Computed values

YGa4N5 (Cmc21) by DFT-r2SCAN -> V/N 12.2 Å³ per atom
CsPbVSe4 (No. 2) by r2SCAN+rVV10 -> calculated Eg 1.50 eV
MgTi5Cr6Ge6 (Amm2), (131) surface by DFT-r2SCAN -> surface energy γ 1.83 J/m²
lithium nickel oxide (No. 141) by r2SCAN+U -> lowest energy among non-FM spin configurations, referenced to FM -7 meV per magnetic atom
BeBrCl (No. 36), (010) face by r2SCAN+rVV10 -> ionization potential 7.72 eV
Sc2CHF (No. 164) by r2SCAN+rVV10 -> bulk elastic modulus 112 GPa
MnZr3N5 (No. 12) by r2SCAN+rVV10 -> mass density 6.39 g/cm^3, signed distance to the hull of all other phases (positive above) 35 meV per atom, atomisation energy per atom 6.61 eV/atom, D(EF) 0.09 per eV per atom
NbCr2AlC2 (No. 194) by DFT-r2SCAN -> largest site-resolved magnetic moment 1.82 μB, magnetization 0.63 T, magnitude of the spin polarization at the Fermi level 4 %, lowest energy among non-FM spin configurations, referenced to FM 37 meV per magnetic atom
FeCo2B (No. 62), (011) face by DFT-r2SCAN -> WF 4.45 eV
AgSn2Bi3 (No. 11) by r2SCAN+rVV10 -> mass density 8.88 g/cm^3, signed distance to the hull of all other phases (positive above) 58 meV per atom, atomisation energy per atom 2.90 eV/atom, D(EF) 0.31 per eV per atom
Te2O4I (No. 2), (10-2) face by r2SCAN+rVV10 -> surface energy γ 0.26 J/m²
ScCoNi3As4 (No. 160) by r2SCAN+rVV10 -> mass density 7.13 g/cm^3, signed distance to the hull of all other phases (positive above) 87 meV per atom, atomisation energy per atom 4.52 eV/atom, D(EF) 0.55 per eV per atom
Cu2SiO4 (Fddd) by r2SCAN+U -> modulus of rigidity (G) 62 GPa, Young's modulus of elasticity 155 GPa
NiCoFeO2(BO3) (No. 55) by r2SCAN+U (remark: the magnetic order is undecided) -> magnetization M 0.33 μ_B/atom
Hf2Ta2B2C3 (P-3m1) by DFT-r2SCAN -> mass density 13.05 g/cm^3, signed distance to the hull of all other phases (positive above) 25 meV per atom, atomisation energy per atom 8.00 eV/atom, D(EF) 0.18 per eV per atom
iron palladium (No. 11), (210) face by DFT-r2SCAN -> WF 4.64 eV